First-principles data

1. NaSr14B5N15 (space group P4/m, No. 83): DFT-r2SCAN bulk modulus 70 GPa
2. NbPt3 (space group I4/mmm, No. 139): DFT-r2SCAN bulk modulus 274 GPa
3. K2As3 (space group Fddd, No. 70): DFT-r2SCAN bulk modulus 16 GPa
4. Mg5InGa6Al3Te20 (space group C2, No. 5): DFT-r2SCAN bulk modulus 29 GPa
5. Cu(NO3)2 (space group Pmn21): r2SCAN+U bulk modulus 17 GPa
6. SrNd3Os4Si12 (space group Imm2, No. 44): DFT-r2SCAN bulk modulus 122 GPa
7. Na4BaSrO4 (space group P-3m1): DFT-r2SCAN bulk modulus 66 GPa
8. Rh2BiTe (space group P-6m2): DFT-r2SCAN bulk modulus 132 GPa
9. TlZr2AsSe2 (space group P-6m2, No. 187): r2SCAN+rVV10 bulk modulus 58 GPa
10. Mg2ZrIn4 (space group I4/mmm, No. 139): r2SCAN+rVV10 bulk modulus 64 GPa
11. Mg3Ni20B6 (space group Fm-3m, No. 225): DFT-r2SCAN bulk modulus 215 GPa
12. SnTa2O6 (space group P31m, No. 157): DFT-r2SCAN bulk modulus 54 GPa
13. Sc3Ta2Pb2B8 (space group P-6m2): DFT-r2SCAN bulk modulus 140 GPa
14. CsScHf3N5 (space group R3m, No. 160): DFT-r2SCAN bulk modulus 162 GPa
15. SrCa2SiO5 (space group I4/mcm, No. 140): DFT-r2SCAN bulk modulus 104 GPa
16. IrSi2 (space group Fm-3m, No. 225): DFT-r2SCAN bulk modulus 199 GPa
17. Ca2AlNbO6 (space group R3, No. 146): DFT-r2SCAN bulk modulus 151 GPa
18. Ag2Mg2AlV3O12 (space group Cc, No. 9): DFT-PBEsol bulk modulus 114 GPa
19. Sc3SbSe2 (space group C2/c, No. 15): DFT-r2SCAN bulk modulus 79 GPa
20. Ti4VO8 (space group P1, No. 1): r2SCAN+U bulk modulus 111 GPa
21. Ta2CSe (space group P3m1): DFT-r2SCAN bulk modulus 74 GPa
22. Li2Ba2Mg2Al2GeSiN8 (space group C2): DFT-r2SCAN bulk modulus 117 GPa
23. Co6AlSi (space group P4/mmm): DFT-r2SCAN bulk modulus 208 GPa
24. Mg3V2O8 (space group Cmce, No. 64): DFT-PBEsol bulk modulus 114 GPa